DFT results

Formula & Case & Theory & Remark & log10 uptake-rate ratio, Cu(111) over HfO$_{2}$, at 150 °C (lower bound) & log10 uptake-rate ratio, Cu(111) over HfO$_{2}$, at 350 °C (lower bound) \\
\hline
clean Cu(111) compared with amorphous HfO$_{2}$ with an OH density of 6.7 nm⁻² & initial uptake of (cyclopentadienyl)trimethoxohafnium with no inhibitor, precursor at 10 Pa & transition-state theory on optB88-vdW//r2SCAN+rVV10 (no better than guessing on published processes) & r2SCAN+rVV10 missed its lab check on sticking probabilities; first steps on ideal surfaces, not a film's selectivity; one patch of a glass that a learned potential made; the limits are for a further step that takes 1 s or no time; this approach missed its lab check on selectivity; uptake on HfO2 may be too high & -5.4 & -7.3 \\